Simulation summary

the reaction Mo(NH3)Cl3* → MoCl3* + NH3* on Mo/N-terminated β-Mo2N(001) | rev-vdW-DF2 (remark: the barrier may be far too high, as the path may not begin at the reactant's lowest pose) | breaking Mo-N bond distance at the TS 2.61 angstrom | ν‡ (magnitude of the imaginary frequency, fixed slab) 176 cm^-1 | net adsorbate charge at the transition state from Bader analysis -0.85 e | ΔE$_{ZPE}$‡ for the forward reaction -0.05 eV